DFT results

rev-vdW-DF2 predicts that a freestanding sheet of ordered W₀.₅Mo₀.₅O₃ (Amm2) (thickness 1 layer) has a cleavage energy E_cl of 0.3 J/m2.